Computed values

compound & system & theory & remark & quadrupole coupling C_Q of ¹⁷O [MHz] \\
\hline
amorphous form of InGaZnO4 & O atom (bonded to 2 In, 1 Ga and 1 Zn; 2.73 Å from the defect) at an O vacancy holding one H (charge -1; as H on metal; the missing O was bonded to 1 In and 2 Zn; nearest metals Zn at 1.9 Å, In at 2.2 Å, Zn at 2.4 Å, Ga at 3.0 Å and Zn at 3.5 Å) & LAK on r²SCAN geometries & such values missed their lab check; a learned potential made the glass; metals trap two of the electrons, and in HSE06 such forms are almost never as stable as charge +1 & 2.25 \\